Calculated properties

r²SCAN+rVV10//rev-vdW-DF2 gives the reaction Ru(CH2CHCHCH2)(PhEt)* → Ru(CH2CHCCH2)(PhEt)* + H* on Ru(10-15) precovered with 11.8 H per nm² (1.69 nm² cell, PhEt: ethylbenzene) (remark: the same calculation in rev-vdW-DF2 missed its lab check on clean surfaces' barriers; it binds differently on the clean surface) an energy of the transition state less that on the clean surface, both relative to the gas of 1.69 eV.
rev-vdW-DF2 predicts that H2O* dissociation to OH* and H* on Ir(111) with 1.9 preadsorbed methylcyclopentadienyl groups per nm² (1.61 nm² cell) (remark: this method missed its lab check on clean surfaces' barriers; it binds differently on the clean surface; the clean surface's cell may differ in width) has an energy of the transition state less that on the clean surface, both relative to the gas of 0.01 eV.
r²SCAN+rVV10//rev-vdW-DF2 predicts that the elementary step NH3* → NH2* + H* on C6H6-covered Mo(321) with 1.2 preadsorbed C6H6 per nm² (1.67 nm² cell) (remark: the same calculation in rev-vdW-DF2 missed its lab check on clean surfaces' barriers; the clean surface's cell may differ in width) has an energy of the transition state less that on the clean surface, both relative to the gas of 0.07 eV.